Computed values

Mn₂Te₃(101̄1) (P6₃/mcm, no. 193), 4.0 Å film by DFT-r2SCAN → magnetization M 1.60 Bohr magnetons per atom
PdNi₄, (110) surface slab, about 8 Å thick ({210} on the underlying cubic axes) by DFT-r2SCAN → magnetization M 0.70 Bohr magnetons per atom
Ti2Nb2In, (010) film, about 11 Å thick (on the ordered crystal's own axes), with Ga for the outermost In by DFT-r2SCAN (remark: doubtful) → magnetization M 0.23 Bohr magnetons per atom
manganese aluminum(110) (Pm3̄m, no. 221), 18.5 Å film by DFT-HSE06 → magnetization M 1.85 Bohr magnetons per atom
ScTiGe4, (010) film, about 9 Å thick (on the ordered crystal's own axes), with La for the outermost Sc by DFT-HSE06 → magnetization M 0.06 Bohr magnetons per atom
Mg2Co3Ga (P63/mmc) by DFT-r2SCAN → magnetization M 0.69 Bohr magnetons per atom
LiFeAl₂O₆(010) (C2/m, no. 12), 12.6 Å film by r2SCAN+rVV10 (remark: not the ground state) → magnetization M 0.30 Bohr magnetons per atom
CaIrO3 (Cmcm), (110) surface, 6.0 Å film by BLYP (remark: doubtful) → magnetization M 0.00 Bohr magnetons per atom